We ran r²SCAN shifted to the HSE06 gap on Ta2CuO6 (P-1) and found that its n_∞ is 2.01, its high-frequency relative permittivity is 4.05, its 589 nm refractive index is 2.05, its long-wavelength Δn is 0.248, its birefringence at a wavelength of 589 nm is 0.272 and its constringence is 33. We ran r²SCAN+U+rVV10 shifted to the HSE06 gap on VNa2RbCl6 (R3) and found that its n_∞ is 1.67, its high-frequency relative permittivity is 2.79, its 589 nm refractive index is 1.70, its long-wavelength Δn is 0.001, its birefringence at a wavelength of 589 nm is 0.000 and its constringence is 28. When PuTl2Br2Cl4 (C2/m) is calculated with r²SCAN+rVV10 shifted to the HSE06 gap, the n_∞ is 2.01, the high-frequency relative permittivity is 4.04, the 589 nm refractive index is 2.11, the long-wavelength Δn is 0.069, the birefringence at a wavelength of 589 nm is 0.121 and the photon energy at which the direct absorption coefficient reaches 1 μm⁻¹ is 2.25 eV. When CdBa2PoO6 (Fm-3m) is calculated with r²SCAN shifted to the HSE06 gap with spin–orbit coupling, the n_∞ is 2.23, the high-frequency relative permittivity is 4.95, the 589 nm refractive index is 2.36, the photon energy at which the direct absorption coefficient reaches 1 μm⁻¹ is 1.61 eV, the calculated onset energy in excess of the band gap E_g is 0.71 eV and the photon energy at which the direct absorption coefficient reaches 10 μm⁻¹ is 2.93 eV. We ran r²SCAN+U shifted to the HSE06 gap on RbBaCrF6 (Imma) and found that its n_∞ is 1.47, its high-frequency relative permittivity is 2.15, its 589 nm refractive index is 1.48, its long-wavelength Δn is 0.026, its birefringence at a wavelength of 589 nm is 0.027 and its constringence is 77. When C2H9Cl2NNiO4 (P2_1) is calculated with r²SCAN+U+rVV10 shifted to the HSE06 gap, the n_∞ is 1.66, the high-frequency relative permittivity is 2.77, the 589 nm refractive index is 1.68, the long-wavelength Δn is 0.032, the birefringence at a wavelength of 589 nm is 0.034 and the constringence is 51. We ran r²SCAN shifted to the HSE06 gap on AgGaSe2O6 (Pnma) and found that its n_∞ is 1.93, its high-frequency relative permittivity is 3.71, its 589 nm refractive index is 1.96, its long-wavelength Δn is 0.103, its birefringence at a wavelength of 589 nm is 0.112 and its constringence is 38. When K3Gd(PO4)2 (P21/m) is calculated with r²SCAN shifted to the HSE06 gap, the n_∞ is 1.61, the high-frequency relative permittivity is 2.59, the 589 nm refractive index is 1.62, the long-wavelength Δn is 0.011, the birefringence at a wavelength of 589 nm is 0.012 and the constringence is 86. We ran r²SCAN shifted to the HSE06 gap on WCuBa2O6 (I4/mmm) and found that its n_∞ is 2.14, its high-frequency relative permittivity is 4.57, its 589 nm refractive index is 2.20, its long-wavelength Δn is 0.170, its birefringence at a wavelength of 589 nm is 0.214 and its constringence is 23. We ran r²SCAN+rVV10 shifted to the HSE06 gap on CaEuI4 (P2/m) and found that its n_∞ is 1.86, its high-frequency relative permittivity is 3.47, its 589 nm refractive index is 1.91, its long-wavelength Δn is 0.039, its birefringence at a wavelength of 589 nm is 0.054 and its constringence is 21. We ran r²SCAN shifted to the HSE06 gap on Be2TlRb3F8 (P-3m1) and found that its n_∞ is 1.49, its high-frequency relative permittivity is 2.21, its 589 nm refractive index is 1.50, its long-wavelength Δn is 0.002, its birefringence at a wavelength of 589 nm is 0.000 and its constringence is 53. We ran r²SCAN shifted to the HSE06 gap on SrCa3S4 (Cmmm) and found that its n_∞ is 2.11, its high-frequency relative permittivity is 4.47, its 589 nm refractive index is 2.19, its long-wavelength Δn is 0.001, its birefringence at a wavelength of 589 nm is 0.001 and its constringence is 19.